formula & space group & theory & result \\
\hline
ScZrFeIr & F4̄3m, cubic & DFT-r2SCAN & largest magnetic moment from the spin density integrated over an atomic sphere 1.56 Bohr magnetons \\
CrPd₃Au₂ & Cmmm, orthorhombic & DFT-r2SCAN & largest magnetic moment from the spin density integrated over an atomic sphere 3.53 Bohr magnetons \\
HfTi₂Mn₉ & C2/m, monoclinic & DFT-r2SCAN & largest magnetic moment from the spin density integrated over an atomic sphere 3.17 Bohr magnetons \\
Li₂SrMnCl₈ & P1̄, triclinic & r2SCAN+U+rVV10 & largest magnetic moment from the spin density integrated over an atomic sphere 3.16 Bohr magnetons \\
manganese(III) arsenate & Pnma, orthorhombic & r2SCAN+U & largest magnetic moment from the spin density integrated over an atomic sphere 3.30 Bohr magnetons; relative energy of the lowest-lying non-altermagnetic spin structure (lowest altermagnet taken as zero) -2.3 meV per magnetic atom \\
ZrFeCoP₂ & I4̄m2, tetragonal & DFT-r2SCAN & largest magnetic moment from the spin density integrated over an atomic sphere 1.26 Bohr magnetons \\
Fe₂VTe₄ & C2/m, monoclinic & DFT-r2SCAN & largest magnetic moment from the spin density integrated over an atomic sphere 3.10 Bohr magnetons \\
fluorite plutonia & - & r2SCAN+U & largest magnetic moment from the spin density integrated over an atomic sphere 3.64 Bohr magnetons \\